DFT results

PbSrNa2 (P6_3/mmc) by r²SCAN+rVV10 => mean atomic volume 35 A^3/atom
cubic BaF2 (Fm-3m) by r²SCAN+rVV10 => calculated density 4.97 g cm⁻³, decomposition energy (negative if stable) -835 meV/atom, atomisation energy per atom 5.56 eV/atom; vs experimental value: density 4.89 g/cm³ (fluorite, single crystal), cohesive energy 366.7 kcal/mol
CsRbPb2Br6 (Pm) by r²SCAN => calculated density 4.60 g cm⁻³, decomposition energy (negative if stable) 15 meV/atom, atomisation energy per atom 2.97 eV/atom
AgNd3SiSe7 (P6_3) by r²SCAN+rVV10 => mean atomic volume 25 A^3/atom
HgO2 (Pbca) by r²SCAN+D4 => calculated density 8.70 g cm⁻³, decomposition energy (negative if stable) 302 meV/atom
Pa2O3N (P-4m2) by GGA-PBE => calculated density 10.81 g cm⁻³, decomposition energy (negative if stable) -100 meV/atom, atomisation energy per atom 7.92 eV/atom, electronic DOS g(E_F) 0.69 per eV per atom
Zn2Mg2Sr (I4/mmm) by GGA-PBEsol => mean atomic volume 23 A^3/atom
Hg2AgTe2I (Cm) by HSE06+D3 => calculated band gap 0.7 eV
ZrO(SO4) (I-4m2) by GGA-PBEsol => calculated density 3.79 g cm⁻³
InHg3Ni (R-3m) by PBEsol, quasi-harmonic to first order => direction-averaged linear CTE at 300 K from PBEsol 15.1 ppm/K, average α_L (PBEsol, 300–1000 K) 15.6 ppm/K, GGA-PBEsol mean Grüneisen coefficient at 300 K 1.74, PBEsol thermal pressure coefficient at 300 K 3.27 MPa/K
double perovskite WZnCa2O6, gap: G0W0 by the Bethe-Salpeter equation (on r²SCAN's bands, from G0W0's gap) => calculated energy of the lowest optically active exciton (with E_g from G0W0) 4.52 eV
Ir2Ba3B2 (I4/mcm) by r²SCAN, from the Fermi surface => average plasma frequency ω_p 2.31 eV
CuTiSiAs (P4/nmm) by r²SCAN => ρ_ph(300 K) along the best-conducting direction (r2SCAN) 18.49 μΩ·cm, ρ_max/ρ_min over crystal directions in r2SCAN 2.97, electrical resistivity due to phonon scattering at 77 K, calculated with Ziman's formula and the r2SCAN functional 2.07 μΩ·cm, temperature coefficient of the phonon-limited resistivity at 300 K in r2SCAN 0.41 % per K, electron transport lifetime τ_tr at 300 K (Drude model, r2SCAN) 20.3 fs, unscreened plasma frequency ω_p from the r²SCAN functional 3.18 eV
IrSeBr (Pmmn) by HSE => calculated direct gap E_g^dir 0.63 eV
GeSi2C3 (Cmc2_1) by r²SCAN => ΔH_f -0.1 eV/atom
ZnNa4PBr3 (P6_3/mmc), gap: HSE06, wavelength: 589, thickness: 500 by r²SCAN => calculated Kane parameter E_p for the transition across the lowest direct bandgap 8.52 eV